First-principles data

According to AFQMC on cohesion (with the RPA's size correction), wolframite-type magnesium wolframate in P2/c has an E_coh (AFQMC) of 6.15 eV per atom and a fraction of the cohesive energy due to electron correlation of 44 %.